Task: estimate the hybrid DFT (HSE06) result for Y2RhGe (Amm2) (at the lattice parameters of Y2AuGe).
Answer: lowest optical phonon frequency at Γ (imaginary shown as negative) 64.10 1/cm

Task: estimate the DFT (PBEsol) result for Cs2PtCl2Br2 (Pmm2) (-2% biaxial strain in the (001) plane).
Answer: lowest optical phonon frequency at Γ (imaginary shown as negative) 50.70 1/cm, mean high-frequency relative permittivity 2.930 and directionally averaged long-wavelength refractive index 1.712

Q: What does DFT (PBEsol) give for Hf3Sb (Pm-3n) (at the lattice parameters of Ti3Sb)?
A: The lowest optical phonon frequency at Γ (imaginary shown as negative) is 102.8 1/cm.

Q: What does DFT (PBEsol) give for MnZn2CoSe4 (P-42m) (remark: doubtful)?
A: The lowest optical phonon frequency at Γ (imaginary shown as negative) is 57.69 1/cm.

Task: estimate the DFT (r2SCAN) result for Pb2LaTaO6 (R-3).
Answer: lowest optical phonon frequency at Γ (imaginary shown as negative) 41.82 1/cm

Task: estimate the PET-OMat-S (machine-learned potential) result for Ti2In (Cmcm).
Answer: lowest optical phonon frequency at Γ (imaginary shown as negative) 28.13 1/cm

Task: estimate the MACE-MPA-0 (machine-learned potential) result for TaMoCN (Pmn21).
Answer: lowest optical phonon frequency at Γ (imaginary shown as negative) 93.19 1/cm

Task: estimate the DFT-LDA result for cubic CaF2 (shear strain of +2.25% between the [110] and [001] directions).
Answer: lowest optical phonon frequency at Γ (imaginary shown as negative) 271.9 1/cm

Q: What does DFT (r2SCAN) give for CdZnTe2 (Pmc2_1)?
A: The lowest optical phonon frequency at Γ (imaginary shown as negative) is 31.28 1/cm, the mean high-frequency relative permittivity is 7.524 and the directionally averaged long-wavelength refractive index is 2.743.

Q: What does PET-MAD-S 1.6 (machine-learned potential) give for InGaB2Sb4 (Amm2)?
A: The lowest optical phonon frequency at Γ (imaginary shown as negative) is 47.89 1/cm.

Task: estimate the DFT (PBEsol) result for Be2Zn3Se4Te (R3m) (biaxial ε∥ = -2%, (11-20) plane).
Answer: lowest optical phonon frequency at Γ (imaginary shown as negative) 38.38 1/cm

Q: What does DFT (r2SCAN) give for Li3Tl2Br5 (C2/m) (biaxial ε∥ = -0.5%, (001) plane)?
A: The lowest optical phonon frequency at Γ (imaginary shown as negative) is 29.17 1/cm, the mean high-frequency relative permittivity is 3.699 and the directionally averaged long-wavelength refractive index is 1.923.

Task: estimate the PET-OMAD-S (machine-learned potential) result for BaSn2S3 (I4/mmm).
Answer: lowest optical phonon frequency at Γ (imaginary shown as negative) -96.18 1/cm

Q: What does DFT (r2SCAN) give for β-PbO2 ([100] axis strained uniaxially by +0.75%)?
A: The lowest optical phonon frequency at Γ (imaginary shown as negative) is 48.05 1/cm.

Task: estimate the DFT (r2SCAN) result for Ti5Ga (Cmmm) ([001] axis strained uniaxially by +3%).
Answer: lowest optical phonon frequency at Γ (imaginary shown as negative) 162.8 1/cm

Q: What does DFT (PBEsol) give for Ta2NiAl3 (P6_3/mmc)?
A: The lowest optical phonon frequency at Γ (imaginary shown as negative) is 113.0 1/cm, the phonon-limited basal-plane resistivity at 300 K is 31.94 uOhm cm, the phonon-induced electrical resistivity in the c direction at 300 K is 8.736 uOhm cm, the electron-phonon interaction constant lambda is 0.130 and the electron mean free path at 300 K is 14.83 nm.